DFT results

Formula & Case & Functional & Remark & Thermochemical threshold energy at 0 K [eV] \\
\hline
formation of the MoOCl⁺/F⁻ ion pair in electron collisions with free MoOFCl molecules & - & r2SCAN-D4//ωB97X-D3(BJ) & not checked against measurements & 10.76 \\
gas-phase dissociative ionization e⁻ + ZrCl3(Me-amd) → ZrCl3⁺ + Me-amd + 2 e⁻ & Me-amd: N,N'-dimethylacetamidinato & B2GP-PLYP-D3(BJ)//ωB97X-D3(BJ) & not checked against measurements & 12.84 \\
dissociative electron ionisation of isolated WOF4(AsH3) (products: WOF4, AsH3⁺, 2 e⁻) & - & r2SCAN-D4//ωB97X-D3(BJ) & not checked against measurements & 10.05 \\
the gas-phase dissociative ionization e⁻ + HfEtCl3 → HfEtCl2⁺ (rearranged) + Cl + 2 e⁻ & - & B2GP-PLYP-D3(BJ)//ωB97X-D3(BJ) & not checked against measurements & 12.17 \\
gas-phase dissociative ionization e⁻ + CuH(vtms) → Cu(vtms) + H⁺ + 2 e⁻ & vtms: vinyltrimethylsilane & ωB97M-V//ωB97X-D3(BJ) & not checked against measurements & 17.02 \\
gas-phase dipolar dissociation e⁻ + CaCl → Ca⁺ + Cl⁻ + e⁻ & - & ωB97M-V//ωB97X-D3(BJ) & not checked against measurements & 6.62 \\
the gas-phase dissociative ionization e⁻ + ZnEt(NCO) → ZnEt + NCO⁺ + 2 e⁻ & - & r2SCAN-D4//ωB97X-D3(BJ) & not checked against measurements & 16.13 \\
dissociative attachment process e + MoFCl3 → Cl⁻ + MoFCl2 in the gas phase & - & ωB97M-V//ωB97X-D3(BJ) & not checked against measurements & -0.30 \\
gas-phase dissociative electron attachment e⁻ + Si(nBu)F2 → SiF2 + nBu⁻ & - & CCSD(T)//ωB97X-D3(BJ) & not checked against measurements & 1.61 \\
the gas-phase dissociative electron attachment e⁻ + GeMe2(OH)2 → GeMe(OH)2⁻ + CH3 & - & CCSD(T)//ωB97X-D3(BJ) & not checked against measurements & 1.60 \\
gas-phase dissociative electron attachment e⁻ + InH2(NHtBu) → InH2 + NHtBu⁻ & - & r2SCAN-D4//ωB97X-D3(BJ) & not checked against measurements & 2.17 \\
gas-phase electron-impact dissociative ionization e + SnBrI3 → SnBrI2⁺ + I + 2e & - & CCSD(T)//ωB97X-D3(BJ) & not checked against measurements & 10.09 \\